With r2SCAN shifted to the HSE06 gap, we obtain for GdNaF$_{4}$ (I4$_{1}$/amd) a long-wavelength refractive index of 1.47, an ε$_{∞}$ of 2.16, a real refractive index (589 nm) of 1.48, a long-wavelength refractive-index anisotropy of 0.007, a Δn at 589 nm of 0.007 and a V-number of 110. Experiment gives GdNaF4 (hexagonal, P-6) a refractive index of 1.483 (in the basal plane).

With DFT-r2SCAN, we obtain for Y2Ni2Se (R-3m) a zz component of the Y electric-field-gradient tensor in its principal axis system of -4.46 ×10²¹ V/m², an electric field gradient asymmetry η at the yttrium nucleus of 0.00, a zz component of the Ni electric-field-gradient tensor in its principal axis system of -2.76 ×10²¹ V/m², an electric field gradient asymmetry η at the nickel nucleus of 0.00, a magnitude of C$_{Q}$(Ni) of 10.8 MHz and a highest Ni NQR frequency of 5.40 MHz.

Calculations on PbLi$_{2}$O$_{3}$ (C2/c) with DFT-r2SCAN yield a linear pressure coefficient of E$_{g}$ of 26.1 meV/GPa, a theoretical hydrostatic deformation potential of the gap (dE_g/dlnV) of -2.16 eV, a theoretical dE_g^dir/d ln V of -2.69 eV and a bulk modulus of 82.7 GPa.

Calculations on MgIn5Sn4 (P4/mmm) with DFT-r2SCAN yield an imaginary part of the dielectric constant due to interband transitions at 3 eV of 5.9 and an imaginary part of the dielectric constant due to interband transitions at 5 eV of 1.6.

Calculations on IrTlRbF$_{6}$ (P$\bar{3}$1c) with DFT-HSE06 yield a theoretical minimum direct band gap of 2.14 eV.

Calculations on Pd$_{5}$CuTe$_{8}$ (F$\bar{4}$3m) with r2SCAN+rVV10 yield an average Bader volume per Cu atom of 17.2 Å3, an average Bader volume per Pd atom of 19.1 Å3 and an average Bader volume per Te atom of 29.4 Å3.

Calculations on Au$_{4}$Y$_{3}$La$_{3}$ (Amm2) with DFT-r2SCAN yield a mean atoms-in-molecules (AIM) charge on La of 1.30 e, a mean atoms-in-molecules (AIM) charge on Y of 1.18 e and a mean atoms-in-molecules (AIM) charge on Au of -1.86 e.

Calculations on BeYbF$_{4}$ (P2$_{1}$/c) with r2SCAN+SOC yield a hole-band spin splitting of 0.00 meV, a valence-band spin-splitting strength α$_{v}$ of 0.00 eV Å, a SOC-induced conduction-band spin splitting of 0.00 meV and a conduction-band spin-splitting coefficient α of 0.00 eV Å.

With DFT-r2SCAN, we obtain for Sn$_{7}$Ni$_{2}$Nd$_{3}$ (Cmmm) a N_5d(E$_{F}$) of Nd in states/(eV·Nd atom) of 0.33, a N_3d(E$_{F}$) of Ni in states/(eV·Ni atom) of 0.29, a N_5s(E$_{F}$) of Sn in states/(eV·Sn atom) of 0.052 and a N_5p(E$_{F}$) of Sn in states/(eV·Sn atom) of 0.20.

Calculations on In$_{3}$Bi$_{2}$O$_{8}$ (C2/m) with DFT-r2SCAN yield an enthalpy of formation of -1.5 eV atom⁻¹.

Calculations on Al$_{6}$Ru$_{5}$Mn (Cmmm) with DFT-r2SCAN yield a stiffness coefficient c$_{11}$ of 368 GPa, a stiffness coefficient c$_{12}$ of 93.1 GPa, a stiffness coefficient c$_{13}$ of 130 GPa, a stiffness coefficient c$_{22}$ of 360 GPa, a stiffness coefficient c$_{23}$ of 127 GPa and a stiffness coefficient c$_{33}$ of 324 GPa.

With DFT-r2SCAN, we obtain for CoNb$_{2}$As (P2$_{1}$/m) a stiffness coefficient c$_{44}$ of 137 GPa, a stiffness coefficient c$_{55}$ of 88.6 GPa, a stiffness coefficient c$_{66}$ of 107 GPa, a stiffness coefficient c$_{15}$ of -22.4 GPa, a stiffness coefficient c$_{25}$ of 4.1 GPa and a stiffness coefficient c$_{35}$ of -23.6 GPa.

Calculations on MoNbC (Fdd2) with DFT-r2SCAN (remark: metallic, and in good metals electrons carry most of the heat) yield a bulk-to-shear modulus ratio of 1.91, a longitudinal acoustic velocity of 7.39 km s⁻¹, a shear wave velocity of 4.10 km s⁻¹, an average acoustic velocity of 4.57 km s⁻¹, a T$_{D}$ of 577 K and a κ$_{L}$,min of 1.6 W/mK.

Calculations on Mg2MnNbN4 (P2/m) with DFT-r2SCAN yield a Drude plasma frequency of 2.73 eV, a Fermi-surface rms average of v$_{F}$ of 3.94 ×10⁵ m/s, a figure of merit ρ$_{0λ}$ of 26.7 ×10⁻¹⁶ Ω m², a smallest principal plasma frequency of 2.01 eV, a largest intraband plasma frequency of 3.17 eV and a resistivity–mean free path product along the best axis of 20.8 ×10⁻¹⁶ Ω m².

With DFT-r2SCAN, we obtain for Zr$_{2}$O (P$\bar{3}$m1) a volume per atom of 16 Å3/atom.

With r2SCAN+rVV10, we obtain for C$_{4}$H$_{2}$ClF$_{6}$N$_{3}$O (P$\bar{1}$) a nitrogen 2p occupation number per atom of 3.3, a mean energy of the filled nitrogen 2p states measured from the valence band edge of -5.23 eV, a chlorine 3p occupation number per atom of 5.0, a mean energy of the filled chlorine 3p states measured from the valence band edge of -3.43 eV, a fluorine 2p occupation number per atom of 5.2 and a mean energy of the filled fluorine 2p states measured from the valence band edge of -5.99 eV.